First-principles data

DFT-r2SCAN gives Ni3MoTi4 (Pmmm) a density of electronic states at εF of 0.94 per eV per atom.

r2SCAN+rVV10 shifted to the HSE06 gap predicts that RbK2BiBr6 (R3) has a static refractive index n(0) of 1.82, an ε∞ of 3.31, a n(589 nm) of 1.88, a birefringence in the long-wavelength limit of 0.004, a birefringence at 589 nm of 0.004 and an Abbe's number of 17.